{"compound": "LuCsS2", "space_group": "P6_3/mmc", "method": "r2SCAN, of the electrons alone, at long wavelengths", "index of refraction": 2.171, "Δn": 0.118}